Computed values

Task: estimate the transition-state theory on HSE06-D3(BJ)//r2SCAN+rVV10 result for the reaction O-BCl(OH)* + H2O → O-B(OH)2* + HCl (co-reactant's ligand exchange; following O-H* + BCl3 → O-BCl2* + HCl and then O-BCl2* + H2O → O-BCl(OH)* + HCl; the grafted B is bonded to one O of the surface) on α-cristobalite SiO2(101) with 4.9 single silanols per nm² (1.63 nm² cell) (remark: r2SCAN+rVV10 missed its lab check on barriers).
Answer: log10 of the rate of crossing the barrier in s⁻¹ (from the gas at 1 Torr, per free site, 100 °C) 5.0, log10 of the rate of crossing the barrier in s⁻¹ (from the gas at 1 Torr, per free site, 200 °C) 4.2, log10 of the rate of crossing the barrier in s⁻¹ (from the gas at 1 Torr, per free site, 300 °C) 3.7, log10 of the rate of crossing the barrier in s⁻¹ (from the gas at 1 Torr, per free site, 400 °C) 3.4, log10 of the rate constant of crossing the barrier in s⁻¹ (from the adsorbed state, 100 °C) 7.0 and log10 of the rate constant of crossing the barrier in s⁻¹ (from the adsorbed state, 200 °C) 8.1